Simulation summary

[r²SCAN] monoclinic CaNF [C2/m, monoclinic]: elastic tensor component C46 = -12.4 GPa
[r2SCAN+U] triclinic V4O7F5 [P1, triclinic]: electron effective mass at 3° from [111] = 1.6 mₑ, me* (23° from a*) = 4.9 mₑ
[r2SCAN+U] tetragonal Ce2O2BrCl [P4mm, tetragonal]: hole eff. mass (ab plane) = 9.5 mₑ
[r²SCAN] tetragonal NbTaCu6S8 [P-4m2, tetragonal]: modulus of rigidity (G) = 27.2 GPa, elastic modulus (E) = 67.3 GPa, Poisson ratio = 0.24, density ρ = 4.58 g cm⁻³, incompressibility K = 42.7 GPa, elastic anisotropy index Aᵁ = 0.68
[r²SCAN] tetragonal SnLaCa2N [P4/mmm, tetragonal]: cell volume per atom = 24.5 Å^3/atom
[r²SCAN] monoclinic Sc5SbSe5 [C2/m, monoclinic]: ε2^inter(0.5 eV) = 15, ε2^inter(0.75 eV) = 7.4, ε2^inter(1 eV) = 3.9, ε2^inter(1.25 eV) = 2.3, ε2^inter(1.5 eV) = 2.1, ε2^inter(2 eV) = 3.4
[r²SCAN] rhombohedral AlZn4Mg2Ba [R-3m, rhombohedral]: Ba 5d partial density of states at the Fermi level per eV per Ba atom = 0.77, Zn 3d partial density of states at the Fermi level per eV per Zn atom = 0.008, Al 3p partial density of states at the Fermi level per eV per Al atom = 0.42
[r²SCAN] Ti5Sn3O [P63/mcm]: optical reflectivity R at 450 nm = 46 %, optical reflectivity R at 550 nm = 48 %, optical reflectivity R at 633 nm = 52 %, optical reflectivity R at 650 nm = 51 %
[r²SCAN] monoclinic Al8Pt3Ca3 [C2/m, monoclinic]: L* = 81, CIELAB a* = -2, b* = 7, colour coordinate C* (CIELAB) = 7
[r2SCAN shifted to the HSE06 gap] monoclinic PaMg2K3S6 [C2/m, monoclinic]: refractive index n (λ → ∞) = 2.12, electronic dielectric constant = 4.49, refractive index n (λ = 589 nm) = 2.21, optical anisotropy Δn in the long-wavelength limit = 0.086, double refraction for 589 nm light = 0.113, Abbe value = 16
[r²SCAN] monoclinic In2AgBa2 [C2/m, monoclinic]: ωp = 2.09 eV, root-mean-square Fermi velocity = 2.74 ×10⁵ m/s, product of resistivity and mean free path = 34.3 ×10⁻¹⁶ Ω m², smallest principal plasma frequency = 1.90 eV, plasma frequency along the direction where it is highest = 2.31 eV, resistivity × MFP along the best axis = 27.6 ×10⁻¹⁶ Ω m²
[r²SCAN] orthorhombic BeGeN2 [Pna21, orthorhombic]: bulk modulus B0 = 208 GPa